{"compound": "VSe2", "space_group": "Cmce", "system": "sheet, 4 layers", "method": "r2SCAN+D3(BJ)", "ionization energy [eV]": 5.6}
{"compound": "La2PtCu3Al4", "space_group": "P-4m2", "system": "Si substituting for Al (site 2 of 3), 1 in 16", "method": "vdW-DF3-opt1", "remark": "doubtful: it includes the strain energy of another functional's geometry", "ΔE_sub [eV]": -0.2}
{"compound": "La3Cu", "space_group": "Pnma", "system": "Co substituting for Cu, 12.5% Co", "method": "r2SCAN+SOC", "electronic density of states near the Fermi level (within about 0.4 eV) [states/eV per atom]": 1.176}
{"compound": "Hg2 Mg1 Te3", "space_group": "P3m1, No. 156", "system": "Vac_Te⁰ center (site 1 of 6), 48-atom host supercell", "method": "B3LYP", "calculated largest gap near EF [eV]": 1.109, "calculated energy separation between the highest filled and lowest empty states [eV]": 1.109}
{"compound": "Au3 Mg5(1 0 1) surface", "space_group": "I4/mcm, No. 140", "system": "d_slab = 11.9 Å", "method": "r2SCAN+SOC", "calculated VBM–CBM gap [eV]": 0.0}
{"compound": "Ag1 Cs1 S3(1 1 0) surface", "space_group": "C2/c, No. 15", "system": "d_slab = 10.3 Å", "method": "SCAN+rVV10", "remark": "doubtful: a label or description may not fit the structure that was computed", "ionization energy [eV]": 5.0}
{"compound": "Al2 Co1 Ni2(0 0 1) surface", "space_group": "I4/mmm, No. 139", "system": "d_slab = 21.5 Å", "method": "r2SCAN+rVV10", "workfunction [eV]": 4.8}
{"compound": "Se3 Sr1", "space_group": "P4̄2₁m, No. 113", "method": "DFT-PBEsol", "remark": "doubtful", "average high-frequency dielectric constant": 10.81, "n_avg (long-wavelength limit, mean over directions)": 3.289}